Computed values

* polar orthorhombic HfO₂ (#29), Si–O defect pair (Si_{Hf}–Oᵢ), charge -1, spin 1/2, about C1 symmetry, nucleus: Hf with 8 O at 2.12 to 2.44 Å, 2.26 Å from the atom with the most spin: r2SCAN on HSE06 geometries (remark: this charge is never the stable one; the electron may be partly the host's own; the isotropic part lacks core polarization) isotropic hyperfine coupling constant of ¹⁷⁷Hf -16.0 MHz, ¹⁷⁷Hf dipolar HFC A_dip (A∥ = A_iso + 2A_dip) -0.85 MHz